Computed values

* SiH2CH3 adsorbed on the Cp-precovered, Ni/Si-terminated NiSi(111) surface (1.9 Cp/nm²), cell cross-section 1.54 nm^2: rev-vdW-DF2 net QTAIM charge on the adsorbate -0.01 e, adsorption-induced work function change 0.16 eV, highest adsorbate normal-mode frequency (harmonic approximation) 3017 cm-1
* β-Ga2O3 (C2/m), Hf on Ga's site next to a vacancy of Ga, charge -1, spin 1/2, on the Ga site with 4 O at a mean 1.84 Å and the Ga site with 4 O at a mean 1.84 Å, about Cs symmetry, nucleus: Ga with 6 O at 1.93 to 2.11 Å, 1.99 Å from the atom with the most spin, mean of 2 alike: HSE06 (remark: this charge is never the stable one) C_Q(⁶⁹Ga) 10.7 MHz, quadrupole asymmetry parameter 0.25, local spin population from Voronoi analysis -0.007 electrons, l = 0 projected spin population in the atom's PAW sphere -0.005 electrons, atomic p spin population ρ_p (PAW sphere) -0.008 electrons, atomic d spin population ρ_d (PAW sphere) 0.001 electrons